First-principles data

Calculations on the band of the bend of CH bonded to two C and Ru (mixed with the C-C stretch of CH bonded to two C and Ru; the highest in wavenumber of 6 such; 2 modes per cell) at the reacting site after the step RuCp2 → Ru(C5H5)* + C5H5* on Al(111) (clean) (cell area 1.1 nm²) with r2SCAN+rVV10 (remark: the product may have lower forms) yield a share of the named motion in the band of 53 %.
Calculations on the band of the Si-Si stretch of SiH bonded to Ge and two Si (mixed with the motion of the slab's own bonds; one mode per cell) at the reacting site after the step SiH2* → SiH* + H* (bridging neighbouring atoms of two dimers in one row (Si and Ge)) on otherwise bare Si(001)-2×1 (cell area 2.4 nm²) with r2SCAN+rVV10 (remark: the product may have lower forms) yield a share of the named motion in the band of 47 %.
Calculations on the band of the rock of CH3 bonded to C (mixed with the C-C stretch of CH2 bonded to C and Si; wag of CH2 bonded to C and Si; one mode per cell) at the reacting site after the step O-H* + Si(nPr)Cl3 → O-Si(nPr)Cl2* + HCl on SiO2 (amorphous, surface OH: 4.1 nm⁻²) (cell area 1.5 nm²) with r2SCAN+rVV10 (remark: one small patch, and a learned potential made the glass; the product may have lower forms) yield a share of the named motion in the band of 37 %.
With r2SCAN+rVV10, we obtain for the band of the twist of NH2 bonded to Al and Hf (mixed with the bend of NH bonded to three Al; one mode per cell) at the reacting site after the step N-H* + N-Hf(NH2)3* → (N)2Hf(NH2)2* + NH3 (earlier: HfCl4 binds at N-H and loses Cl as HCl, then NH3 replaces the grafted group's Cl with NH2, releasing HCl (three times)) on saturated AlN(10-10) with one Al–NH2 bond per topmost Al and one N–H bond per topmost N (cell area 0.9 nm²) (remark: the product may have lower forms) a share of the named motion in the band of 79 %.
With r2SCAN+rVV10, we obtain for the band of the rock of CH3 bonded to Si (mixed with the antisymmetric Si-C stretch of CH3 bonded to Si; the 3rd highest in wavenumber of 3 such; 2 modes per cell) at the reacting site after the step SiMe3(NMe2) → SiMe3* + NMe2* on Ag(111) (clean) (cell area 1.2 nm²) (remark: the product may have lower forms) a share of the named motion in the band of 57 %.
Calculations on the band of the rock of NH2 bonded to two Mo (mixed with the twist of NH2 bonded to two Mo; 2 modes per cell) at the reacting site after the step N2H4 → NH2* + NH2* (N2H4 dissociates at its N-N bond) on Mo(110) (clean) (cell area 1.1 nm²) with r2SCAN+rVV10 (remark: the product may have lower forms) yield a share of the named motion in the band of 74 %.
With r2SCAN+rVV10, we obtain for the band of the skeletal bend at C bonded to O and Ru (mixed with the skeletal bend at Ru bonded to six C and N; the higher in wavenumber of 2 such; one mode per cell) at the reacting site after the step Ru(chd)(CO)3 → Ru(chd)(CO)2* + CO (chd = 1,3-cyclohexadiene) on (0001) surface of β-Si3N4 bearing 6.0 NH2 and 6.0 NH per square nanometer (cell area 1.5 nm²) (remark: the product may have lower forms; less sure, as it couples to atoms that were held) a share of the named motion in the band of 43 %.